Calculated properties

Crystal	Space group	System	Method	Remark	dNN(Li) at the dislocation core, q = +1 [angstrom]	Löwdin charge on Li at the dislocation core in charge state +1 [e]	Core-centre distance of the minimum-energy site, charge +1 [angstrom]	Excess Voronoi volume of its most stable site in the clean dislocation core, for charge state +1 [%]
SiC	F-43m	interstitial Li at the C core of the Lomer edge dislocation, Burgers vector 1/2⟨110⟩, line along ⟨110⟩, glide plane (001), core structure: 5/7 ring, one defect per 12.3 Å of line	r²SCAN	the crystal between the cell's cores is strongly sheared	2.13	0.79	0.8	1.1